Simulation summary

Task: estimate the r²SCAN result for cleavage fracture on (211) planes in CoSi2 [Fm-3m, #225] (fluorite-type structure, cut between atomic planes 1.08 Å apart, with Co and Si outermost on both sides).
Answer: areal density of broken bonds 46.3 per nm² and longitudinal modulus along the plane normal 319 GPa